Simulation summary

We ran DFT (r2SCAN) on Ho4As3S (No. 139) and found that its lowest principal value of ρ_e-ph at 300 K from r2SCAN with any correction for spin-orbit interaction is 17.80 micro-ohm cm.

We ran DFT (r2SCAN) on Li3Cu2Zn4 (P-3m1) and found that its lowest principal value of ρ_e-ph at 300 K from r2SCAN with any correction for spin-orbit interaction is 6.27 micro-ohm cm.